Simulation summary

At the LAK + Boltzmann transport with a constant mean free path level, tetragonal dinickel boride (I4/mcm) (r2SCAN-relaxed structure) (remark: the same calculation in r2SCAN missed its lab check) shows a n_H(295 K) from the magnitude of the mean Hall coefficient of 13.6 ×10²² cm⁻³ and a μ_H/λ at 295 K (mean free path λ in nm) of 0.590 cm²/(V s).

At the rev-vdW-DF2 level, Al/Sc-terminated Al3Sc(111) with O in a subsurface interstitial position (weakest-bound of 4 O_ads per cell (4.6 nm⁻²) taken to its lowest-energy O_sub site ≤ 2.15 Å deep, the rest remaining O_ads) shows an O vibrational frequency (lowest of three modes, frozen lattice) of 323 1/cm, a second lowest of the three O normal-mode frequencies in a rigid host of 418 1/cm and an O vibrational frequency (highest of three modes, frozen lattice) of 585 1/cm.

At the r2SCAN+rVV10 level, the 180° domain wall on the (31-40) plane in wurtzite GaN (IDB*, kink density 1 per 3.5 cells, wall displacement via kink migration) (remark: not checked against measurements; small changes of the gap are unreliable) shows a theoretical electronic band gap (of a single domain, on the supercell's k-mesh) of 2.4 eV, a theoretical electronic band gap (with the walls, on the supercell's k-mesh) of 2.4 eV, an E_VBM − E_VBM(single domain) of 0.02 eV and a ΔE_c relative to a single domain of 0.03 eV.

According to LAK on r2SCAN geometries, 4H-SiC (P63mc) with a substitutional N concentration of 1.3×10²¹/cm³ (2.78% of C lattice sites) (neutral impurity under periodic boundary conditions, hexagonal-layer site surrounded by 4 Si, site-symmetry group 3m, cell held at the undoped r2SCAN lattice, without spin-orbit coupling) (remark: not checked against measurements; another form is close in energy, and other methods may prefer it) has an electron–dopant coupling strength (RMS matrix element × cell volume, Δk = 0.79 Å⁻¹, 0.40 eV from the CB edge) of 20 eV Å³.

At the ωB97M-V/C-PCM//B3LYP-D4 level, the aqueous Si(OH)3-OGe(OH)3 + HF reaction (Si–O cleavage, SiGe oxide cluster model) (associative pathway, 3 additional explicit waters, etchant concentration 1 mol/L) (remark: this method missed its lab check) shows a G(product complex) − G(separated reactants) at 25 °C of 4.7 kJ/mol.

At the rev-vdW-DF2 level, gaseous CuC8H17N2 in the saturated vapor over solid Cu2(iPr-amd)2 (molecular solid crystallizing in C2/c, primitive cell containing 4 formula units) (remark: this method missed its lab check on differences between like compounds; melting and decomposition are ignored; this method overstates metal-organics' vapor pressures, on average over tenfold; a very soft mode may overstate the entropy and pressure; this functional's sublimation energies depend on the pseudopotentials) shows a mol. frac. at temp. where VP is 1 Torr of 1.7e-16.

At the ωB97M-V without VV10//ωB97X-D3(BJ) level, gaseous AsHMe2 (name: dimethylarsine) (remark: not checked against measurements) shows an orientationally averaged static electronic polarizability of 9.01 Å³.

According to ωB97M-V without VV10//ωB97X-D3(BJ), gaseous ZnMeCl (name: chloro(methyl)zinc) has a dipole moment μ of 2.52 D.

At the PBEsol ΔSCF on r2SCAN+rVV10 geometries level, a surface O atom (bonded to 2 Al, and to Al of the adsorbate; 0.1 Å above the adsorbate-free surface's top heavy atom; one of 2 alike) beside reacted AlMe2Cl (split into C2H6Al (on Al and O) and Cl (on Al)) on bare a-Al2O3 (θ = 0.90 nm⁻²) (remark: its lab check passed, but had no case like this; one small patch, and a learned potential made the glass; other products may be lower) shows an O 1s binding energy (referenced to the vacuum level of the adsorbate-free surface, calibrated to one measured line) of 537.32 eV and a XPS chemical shift of O 1s from the substrate component of 0.43 eV.

At the rev-vdW-DF2 level, the reaction cyclo[C(C(C)(CH2))CHCHCCHCH]* + O* → cyclo[C(C(C)(CH))CHCHCCHCH]* + OH* on Ru(10-11) (remark: this method missed its lab check) shows an activation energy relative to the separately adsorbed reactants of 1.72 eV.

According to optB88-vdW//rev-vdW-DF2, Mo(NH3)I on β-Mo2N(001) with both Mo and N atoms in the terminating layer (remark: the same calculation in rev-vdW-DF2 missed its lab check) has a formation energy referenced to solid Mo and gas-phase HI, NH3 and H2 of -1.95 eV.

According to ωB97M-V//ωB97X-D3(BJ), gaseous BMe2(NH3) (name: amminedimethylboron) (remark: not checked against measurements; the ion is at best metastable) has a vertical photodetachment energy of the anion (loosely associated fragments) of 0.64 eV.

According to LAK on r2SCAN geometries, an H atom (of a hydroxyl; nearest O at 1.012 and 1.53 Å; its O has Zn at 1.98 Å (which has 4 O), In at 2.17 Å (4 O), In at 2.21 Å (6 O)) at interstitial H (charge -1; as a hydroxyl; nearest metals Zn at 2.4 Å, Ga at 2.5 Å, In at 2.7 Å, In at 2.7 Å and In at 2.7 Å) in amorphous multicomponent oxide with In, Ga and Zn cations in a mole ratio of 2:1:3 (remark: such values missed their lab check, which had only other elements; a learned potential made the glass; metals trap two of the electrons, and in HSE06 such forms are almost never as stable as charge +1; includes a lasting rearrangement of the glass) has a C_Q (e²qQ/h) of ²H of 0.157 MHz and a η (EFG) of 0.04.

According to transition-state theory on optB88-vdW//r2SCAN+rVV10, the reaction Ru(tmm)(CO)3 → Ru(tmm)(CO)2* + CO (Ru(tmm)(CO)3 = tricarbonyl(trimethylenemethane)ruthenium) at a full inhibitor layer of butanethiol (bound by BuSH + OH* → C4H9S* + H2O; 5.6 per nm²), less one molecule per cell, on Cu2O(100) surface bearing 5.6 bridging OH groups per nm², representing the native oxide of copper (at a gas pressure of 10 Pa, in a 1.43 nm² simulation cell) (remark: not checked against measurements; from a constrained structure, not a true saddle; the final products' energy is unknown; with estimated vibrations) has a log10 of the site-normalized net reaction rate in s⁻¹ at 150 °C, with competing channels neglected of -41.5, a log10 of the site-normalized net reaction rate in s⁻¹ at 250 °C, with competing channels neglected of -33.8 and a log10 of the site-normalized net reaction rate in s⁻¹ at 350 °C, with competing channels neglected of -28.5.

According to transition-state theory on rev-vdW-DF2//r2SCAN+rVV10, the etch step (*N)2(*NH)SiF + HCOOH(g) → (*N)2SiF(OCHO)···*NH2 (HCOOH adding across the Si-N back bond (to *NH)) on β-Si3N4(0001) with 6.0 NH2 and 6.0 NH per nm² (1.50 nm² cell) (remark: r2SCAN+rVV10 missed its lab check on barriers; a lower path may exist) has a common logarithm of the reaction frequency per free site in s⁻¹ at 25 °C, gas supplied at 1 Torr of -8.3, a common logarithm of the reaction frequency per free site in s⁻¹ at 250 °C, gas supplied at 1 Torr of -4.7, a common logarithm of the reaction frequency per free site in s⁻¹ at 600 °C, gas supplied at 1 Torr of -2.6, a log10 of the rate constant (s⁻¹) from the adsorbed state at 25 °C of -6.9, a log10 of the rate constant (s⁻¹) from the adsorbed state at 250 °C of 1.0 and a log10 of the rate constant (s⁻¹) from the adsorbed state at 600 °C of 5.2.

According to r2SCAN+rVV10//rev-vdW-DF2, SiICH3* -> SiCH3* + I* on PtSi(011) with Si termination, in the b < a < c setting (remark: the same calculation in rev-vdW-DF2 missed its lab check) has a reaction barrier measured from the adsorbed reactant of 0.23 eV.